DFT results

compound & case & method & remark & energy difference between the polarities (polarized up minus down) [J/m²] \\
\hline
a shorted capacitor of polar (Pca21) Hf0.5Zr0.5O2 (001) between W(110) electrodes & 8 cation planes thick, ordered alloy, bcc W strained to fit the film, abrupt single-domain model, polarization counted from cubic fluorite, with 1/2 O added for each outermost cation at its top interface & PBEsol with a finer k-mesh on r2SCAN+rVV10 geometries & not checked against measurements & -0.06 \\
shorted MIM capacitor with a wurtzite Al$_{0.67}$Sc$_{0.33}$N(0001) dielectric and Al(111) electrodes & 8 cation planes thick, ordered alloy with zigzag chains of the rarer cation, fcc Al strained to fit the film, abrupt single-domain model, with 1 N added for each outermost cation at its top interface & RPBE on r2SCAN+rVV10 geometries & not checked against measurements; an electrode reconstructed & 0.78 \\
(001)-oriented polar orthorhombic Hf$_{0.5}$Zr$_{0.5}$O$_{2}$ (space group Pca2_1) between short-circuited (110)-oriented molybdenum electrodes & 8 cation planes thick, ordered alloy, bcc Mo strained to fit the film, abrupt single-domain model, polarization counted from cubic fluorite, with 1/2 O added for each outermost cation at its top interface & PBEsol with a finer k-mesh on r2SCAN+rVV10 geometries & not checked against measurements & -0.14 \\
a shorted capacitor of wurtzite Al0.67Sc0.33N (0001) between Ti-ended TiN(111) electrodes & 8 cation planes thick, ordered alloy with zigzag chains of the rarer cation, rock-salt TiN strained to fit the film, single domain, with 1/3 N added for each outermost cation at its top interface & RPBE on r2SCAN+rVV10 geometries & not checked against measurements; the electrode is strained by up to 5.6%; an interface reacted & -0.77 \\